RPBE//rev-vdW-DF2 predicts that H adatom on Rh(111) precovered with 9.9 Si atoms per nm² (periodic surface cell of 1.01 square nanometres) (remark: the same calculation in rev-vdW-DF2 missed its lab check on clean surfaces) has a ΔE_f (vs. H₂(g)) of -0.39 eV and a ΔΔE_ads vs. clean surface (positive = weaker binding) of -0.02 eV.
DD-PBE0 predicts that a-Ga₂O₃ with interstitial O (peroxide dumbbell when relaxed at charge 0, O–Ga bonds of 1.86/2.16 Å at one end and 1.90/2.16 Å at the other, ε_F at CBM, vs. ½O₂) (remark: a learned potential made the glass; not checked against measurements, and a related check on crystals missed; a single hole may be bound too weakly; one site in one model) has a defect formation energy, q = -1 of -0.34 eV.
optB88-vdW//rev-vdW-DF2 predicts that a CH₃CHCH₃ adsorbate on γ-phase TiAl(110) with Al termination (remark: the same calculation in rev-vdW-DF2 missed its lab check) has an E_f (vs. CH₄(g), H₂(g)) of 1.75 eV.
optB88-vdW//rev-vdW-DF2 gives CHOH/Mo(110) with 1.7 preadsorbed C6H5C2H5 per nm² (1.75 nm² cell, PhEt: ethylbenzene) (remark: the same calculation in rev-vdW-DF2 missed its lab check on clean surfaces; the search may have missed a lower arrangement of the layer) a reaction energy to form it from the gases CH₄, H₂O and H₂ of 1.08 eV.